Computed values

formula	space group	system	theory	remark	result	expt.
monoclinic MnP2GeSe6	C2, No. 5	two-dimensional crystal, 1 layer thick	PBE	-	ionization energy 5.01 eV	-
high-temperature clinoenstatite (MgSiO3)	-	Zn_Mg (site 2 of 2), 1-in-8 replacement	HSE06@PBE	-	theoretical widest gap near the Fermi level 6.422 eV; theoretical gap between filled and empty levels 6.422 eV	undoped MgSiO3 (enstatite, Pbca): band gap 8.8 eV (300 K, normal-incidence specular reflectance)
trigonal Mo4S5Se3	P3m1, No. 156	W_Mo (site 1 of 4), 1-in-12 replacement	LDA	doubtful: it includes the strain energy of another functional's geometry	substitution energy 0.27 eV	-
tetragonal BiCuSeO	P4/nmm, No. 129	-	r2SCAN	-	theoretical smallest direct gap 0.621 eV	-
Mg4ZnO5	Immm	-	PBE	-	theoretical band gap 3.09 eV	-
tetragonal Sc3InN4	P4/mmm, No. 123	C_N (next to 6 Sc), 1-in-16 replacement	PBEsol	doubtful	net spin moment of the cell 0.481 μB; largest spin moment on one atom 0.112 μB	-
PdNi	-	(100) film, about 13 Å thick ({111} on the underlying cubic axes)	PBEsol	-	work function 5.18 eV	-
ferroelectric NaNO2	-	(100) slab, d_slab = 8.9 Å	r2SCAN	-	surface energy 0.26 J/m2	-
trigonal Hf2TiC3	P-3m1, No. 164	C_i^{0}, 24-site supercell	PBEsol	-	density of states within about 0.4 eV of the Fermi level 0.195 states/eV per atom	-
orthorhombic CoAgIr	Imm2, No. 44	(100) slab, d_slab = 6.7 Å	PBEsol	-	surface energy 2.32 J/m2	-
monoclinic CaSc2ZrO6	P21/c, No. 14	(010) slab, d_slab = 5.1 Å	PBEsol	-	mean distance to the nearest neighbour 1.982 Å; distance between the film's outermost nuclei 4.252 Å; shortest distance between two atoms 1.934 Å	-
rhombohedral Au9Cd3SnPb2	R3, No. 146	-	PBEsol	doubtful: the cell and its end members may not have kept one structure	energy of mixing from Au3CdPb and Au3CdSn in the P3m1 structure -1.530 meV/atom	-